[derived from a search for surface states (r²SCAN)] CdZnSi2As4 [I-4] (remark: may differ on a face or cut of like energy): share of the crystal's semilocal gap that the face keeps = 60 %
[derived from a search for surface states (r²SCAN+rVV10)] orthorhombic Mg₃In₂AlP₃Se₂S [Pmn2₁] (remark: may differ on a face or cut of like energy): share of the crystal's semilocal gap that the face keeps = 100 %
[derived from a search for surface states (r²SCAN)] chalcopyrite cadmium silicon diarsenide (remark: may differ on a face or cut of like energy): share of the crystal's semilocal gap that the face keeps = 78 %
[derived from a search for surface states (r²SCAN)] Mg4InSbTe4 [Cm] (remark: may differ on a face or cut of like energy): share of the crystal's semilocal gap that the face keeps = 98 %
[derived from a search for surface states (r²SCAN+rVV10)] orthorhombic MgBe₄Se₂S₃ [Cmc2₁] (remark: may differ on a face or cut of like energy): share of the crystal's semilocal gap that the face keeps = 96 %
[derived from a search for surface states (r²SCAN)] triclinic Ag₄SnGe₃P₄H₁₂I₈Br₄ [P1]: share of the crystal's semilocal gap that the face keeps = 100 %
[derived from a search for surface states (r²SCAN)] CuAlTeS [Cc] (remark: may differ on a face or cut of like energy): share of the crystal's semilocal gap that the face keeps = 68 %
[derived from a search for surface states (r²SCAN)] triclinic Ag₄SnGe₃P₄H₁₂I₁₂ [P1]: share of the crystal's semilocal gap that the face keeps = 100 %
[derived from a search for surface states (r²SCAN)] ZnAl2As2Te [Cc]: share of the crystal's semilocal gap that the face keeps = 85 %
[derived from a search for surface states (r²SCAN)] Sr4Cu2MgTe2Se2F4 [P-4m2] (remark: may differ on a face or cut of like energy): share of the crystal's semilocal gap that the face keeps = 95 %
[derived from a search for surface states (r²SCAN+rVV10)] Zn2Be4SeS5 [Cm] (remark: may differ on a face or cut of like energy): share of the crystal's semilocal gap that the face keeps = 99 %
[derived from a search for surface states (r²SCAN)] cubic polonium(IV) oxide (PoO₂) [Fm3̄m] (remark: the crystal distorts in a learned potential): share of the crystal's semilocal gap that the face keeps = 91 %
[derived from a search for surface states (r²SCAN+rVV10)] monoclinic Ag₂MgSn₂Cl₈ (silver magnesium tin chloride) [C2] (remark: may differ on a face or cut of like energy): share of the crystal's semilocal gap that the face keeps = 97 %
[derived from a search for surface states (r²SCAN+rVV10)] tetragonal Al₂BiAs (aluminum bismuth arsenide) [I4̄2d] (remark: may differ on a face or cut of like energy; a narrow gap among heavy atoms, without spin-orbit coupling): share of the crystal's semilocal gap that the face keeps = 69 %
[derived from a search for surface states (r²SCAN)] monoclinic CaScAl₃O₇ (calcium scandium aluminum oxide) [P2₁] (remark: may differ on a face or cut of like energy): share of the crystal's semilocal gap that the face keeps = 59 %
[derived from a search for surface states (r²SCAN)] dolomite-type BaSn(BO₃)₂: share of the crystal's semilocal gap that the face keeps = 75 %
[derived from a search for surface states (r²SCAN)] rhombohedral AuScO₂ (gold scandium oxide) [R3̄m]: share of the crystal's semilocal gap that the face keeps = 100 %
[derived from a search for surface states (r²SCAN+rVV10)] rhombohedral Sm₃AsS₃ [R3c] (remark: may differ on a face or cut of like energy; 4f levels left out): share of the crystal's semilocal gap that the face keeps = 35 %
[derived from a search for surface states (r²SCAN)] trigonal Mg₃Be₈Al₆Ge₂N₁₆ [P3̄m1]: share of the crystal's semilocal gap that the face keeps = 94 %
[derived from a search for surface states (r²SCAN+rVV10)] CaMg2Te3 [P63/mmc] (remark: may differ on a face or cut of like energy): share of the crystal's semilocal gap that the face keeps = 85 %
[derived from a search for surface states (r²SCAN)] orthorhombic magnesium silicon diphosphide (MgSiP₂) [Pna2₁] (remark: may differ on a face or cut of like energy): share of the crystal's semilocal gap that the face keeps = 85 %
[derived from a search for surface states (r²SCAN+rVV10)] tetragonal ordered Mg₀.₅Cd₀.₅Te [I4̄2d] (remark: may differ on a face or cut of like energy): share of the crystal's semilocal gap that the face keeps = 99 %
[derived from a search for surface states (r²SCAN+rVV10)] BaCdTe2 [I4/mcm] (remark: may differ on a face or cut of like energy): share of the crystal's semilocal gap that the face keeps = 100 %
[derived from a search for surface states (r²SCAN)] monoclinic BaMg₃Ga₂Ge₂O₁₀ClF [P2₁]: share of the crystal's semilocal gap that the face keeps = 93 %